Calculated properties

With r2SCAN with HSE06 band edges, we obtain for the point defect Gd_Sc in Sc6MoO12 in R-3 (at the chemical potential limit most favorable to the defect) (remark: further charges may be stable) a formation energy at the VBM for charge state 0 of 0.80 eV.